r2SCAN on HSE06 geometries predicts that Zr-site Ru (RuZr) in monoclinic ZrO2 (charge +2, spin 1, about C1 symmetry, nucleus: Zr with 7 O at 2.04 to 2.27 Å, 3.45 Å from the atom with the most spin) (remark: not checked against measurements; the ground state is unsure) has a ⁹¹Zr quadrupole coupling constant C_Q of -27.6 MHz.

BEEF-vdW on rescaled rev-vdW-DF2 geometries gives inward hopping of Cl atoms at the Ti5Si3(0001) surface with Si/Ti termination (Cl areal density 2.1 nm⁻², initial state: most stable surface site, final state: most stable subsurface site no deeper than 2.15 Å) (remark: not checked against measurements) an overall energy barrier without zero-point correction of 4.09 eV.